{"formula": "rock salt MgO", "case": "Pd(Mg), charge -1, spin 1/2, about D4h symmetry, nucleus: Mg with 6 O at 1.92 to 2.13 Å, 4.3 Å from the atom with the most spin, mean of 2 alike", "xc": "r²SCAN on HSE06 geometries", "magnesium-25 quadrupole coupling constant eQV_zz/h [MHz]": -12.3, "∫(ρ↑ − ρ↓) dV over the atom's Voronoi cell [electrons]": -0.001}